When boron-doped wurtzite AlN (2.08% of cation sites) (no applied stress, one SQS realization with cell contents Al₄₇BN₄₈, uniformly poled (one domain)) is calculated with DFT-LDA (remark: not checked against measurements), the elastic modulus C11 is 400 GPa, the elastic modulus C12 is 145 GPa, the elastic modulus C13 is 114 GPa, the elastic modulus C33 is 374 GPa and the elastic modulus C44 is 117 GPa.

When the reaction [C2H3O2]* + MoF6 → F* + [C2H3O2]MoF5* at a full inhibitor layer of acetic acid (bound by AcOH + OH* → C2H3O2* + H2O; 5.4 per nm²), less one molecule per cell, on OH-terminated amorphous Al₂O₃ (7.2 OH nm⁻²) (10 Pa gas pressure, 1.11 nm² cell) is calculated with transition-state theory on optB88-vdW//r2SCAN+rVV10 (remark: not checked against measurements; from a constrained structure, not a true saddle; one patch of a glass that a learned potential made; the product can fall back, so it assumes a further step that takes 1 s; the reference layer relaxed to a lower form; the slab has a lower form; with estimated vibrations), the log10 of the site-normalized net reaction rate in s⁻¹ at 250 °C, with competing channels neglected is -13.3, the log10 of the site-normalized net reaction rate in s⁻¹ at 400 °C, with competing channels neglected is -13.2 and the log10 of the site-normalized net reaction rate in s⁻¹ at 550 °C, with competing channels neglected is -13.1.